Simulation summary

1. diamond cubic Si (space group No. 227), Pt$_\text{Si}$-C$_\text{i}$, charge -1, spin 1/2, about Cs symmetry, nucleus: Si with 1 C at 1.87 Å, 3 Si at 2.30 to 2.51 Å and 1 Pt at 2.40 Å, 1.87 Å from the atom with the most spin, mean of 2 alike: PBEsol on HSE06 geometries (remark: another electronic state than HSE06's) atomic spin population (Voronoi partitioning) 0.050 electrons